Calculated properties

bare Ir(111) surface, surface Ir atom (bonded to 2 H and 9 Ir; 0.1 Å above the adsorbate-free surface's top heavy atom) beside reacted H2 (split into 2 × H (on Ir)), coverage 0.98 × 10¹⁴ cm⁻² / RPBE ΔSCF on r²SCAN+rVV10 geometries (remark: other products may be lower) / Ir 4f7/2 core-level binding energy relative to EF (calibrated against one experimental peak): 60.35 eV / Ir 4f7/2 CLS relative to the substrate component: -0.45 eV